Within HSE06-D3(BJ)//r²SCAN+rVV10, a neutral Ga atom on In's site in adsorbate-free InP(110) (in-plane supercell area 1.47 nm²) (remark: r2SCAN+rVV10 missed its lab check) is found to have a surface segregation energy from the 6th atomic layer, negative if favorable of 0.02 eV, a segregation energy from the sixth atomic layer to the second atomic layer, negative if favourable of -0.03 eV, an E_seg (layer 6 → layer 3), negative if favorable of -0.01 eV and a layer-6-to-layer-4 segregation energy, negative values favour segregation of -0.01 eV.
Within r²SCAN+rVV10, a neutral As atom on P's site in adsorbate-free InP(110) (in-plane supercell area 1.47 nm²) (remark: this method missed its lab check) is found to have a surface segregation energy from the 6th atomic layer, negative if favorable of -0.23 eV, a segregation energy from the sixth atomic layer to the second atomic layer, negative if favourable of -0.01 eV, an E_seg (layer 6 → layer 3), negative if favorable of -0.04 eV and a layer-6-to-layer-4 segregation energy, negative values favour segregation of 0.00 eV.
A neutral Ge atom on Al's site in adsorbate-free AlAs(110) (in-plane supercell area 1.36 nm²) was studied in rev-vdW-DF2//r²SCAN+rVV10 (remark: r2SCAN+rVV10 missed its lab check), where its surface segregation energy from the 6th atomic layer, negative if favorable equals -0.77 eV, its segregation energy from the sixth atomic layer to the second atomic layer, negative if favourable equals -0.20 eV, its E_seg (layer 6 → layer 3), negative if favorable equals -0.19 eV and its layer-6-to-layer-4 segregation energy, negative values favour segregation equals -0.07 eV.
A neutral Te atom on Sb's site in adsorbate-free GaSb(110) (in-plane supercell area 1.58 nm²) was studied in HSE06-D3(BJ)//r²SCAN+rVV10 (remark: r2SCAN+rVV10 missed its lab check; its electronic state is in doubt; may include the trapping of the dopant's carrier), where its surface segregation energy from the 6th atomic layer, negative if favorable equals -1.00 eV, its segregation energy from the sixth atomic layer to the second atomic layer, negative if favourable equals -0.49 eV, its E_seg (layer 6 → layer 3), negative if favorable equals -0.35 eV and its layer-6-to-layer-4 segregation energy, negative values favour segregation equals -0.31 eV.